Simulation summary

Compound  System  Theory  Shortest N-Re bond length between adsorbate and surface [Å]
N adatom on a bare Re(0001) slab  coverage 0.95 per nm²  r2SCAN+rVV10  1.95